a free-standing (101) film of 8 cation layers cut from polar orthorhombic (Pca21) HfO2, polar axis c, bare by r²SCAN+rVV10 (remark: not checked against measurements; it may have no barrier to the lower form; only metastable) → avg. cation Bader charge, cation layer no. 1 from positive polar face 2.57 e, avg. cation Bader charge, cation layer no. 2 from positive polar face 2.64 e, avg. cation Bader charge, cation layer no. 3 from positive polar face 2.66 e, avg. cation Bader charge, cation layer no. 4 from positive polar face 2.66 e, avg. cation Bader charge, cation layer no. 5 from positive polar face 2.66 e, avg. cation Bader charge, cation layer no. 6 from positive polar face 2.67 e
a free-standing (001) film of 6 cation layers cut from brookite (Pbca) TiO2, indexed on a 9.2 × 5.4 × 5.1 Å cell, bare by r²SCAN+rVV10 (remark: not checked against measurements) → mean cation Bader charge QB in cation layer 1 from the surface, averaged over the upper and lower faces 2.24 e, mean cation Bader charge QB in cation layer 2 from the surface, averaged over the upper and lower faces 2.33 e, mean cation Bader charge QB in cation layer 3 from the surface, averaged over the upper and lower faces 2.35 e
a free-standing (-101) film of 8 cation layers cut from monoclinic (P21/c) Hf0.5Zr0.5O2, Hf and Zr in alternate planes, with 3 × (O added as a peroxide) on each face per 35 Å² cell by r²SCAN+rVV10 (remark: not checked against measurements) → mean cation Bader charge QB in cation layer 1 from the surface, averaged over the upper and lower faces 2.62 e, mean cation Bader charge QB in cation layer 2 from the surface, averaged over the upper and lower faces 2.66 e, mean cation Bader charge QB in cation layer 3 from the surface, averaged over the upper and lower faces 2.66 e, mean cation Bader charge QB in cation layer 4 from the surface, averaged over the upper and lower faces 2.66 e
unsupported (100) nanosheet of 6 cation layers taken from the θ polymorph of Al2O3 (C2/m), 2×1 slab supercell, top and bottom each binding 1 H2O per 33 Å² cell, (hkl) in the 11.8 × 2.9 × 5.6 Å setting by r²SCAN+rVV10 (remark: not checked against measurements) → mean cation Bader charge QB in cation layer 1 from the surface, averaged over the upper and lower faces 2.50 e, mean cation Bader charge QB in cation layer 2 from the surface, averaged over the upper and lower faces 2.51 e, mean cation Bader charge QB in cation layer 3 from the surface, averaged over the upper and lower faces 2.51 e